Computed values

[SCAN+rVV10] RuAl2 (I4/mmm), Ag substituting for Al, 1 in 18 (remark: doubtful): energy of substitution = 1.9 eV
[MS-PBEl] Ag3Te (#221), Ag-site Pb (PbAg), 1 of 24 replaced (remark: doubtful: it includes the strain energy of another functional's geometry): energy of substitution = 0.6 eV